Computed values

| formula | symmetry | theory | formation energy [eV per atom] |
|---|---|---|---|
| CdMgS2 | I-42d, No. 122 | SCAN+rVV10 | -1.24 |
| Mo2Ni3Au3 | Pmmn, No. 59 | MACE-MPA-0 (machine-learned potential) | 0.19 |
| HfNi2Al5 | I4/mmm | r²SCAN | -0.59 |
| Au5Al3 | P4/mmm, No. 123 | MACE-MPA-0 (machine-learned potential) | -0.31 |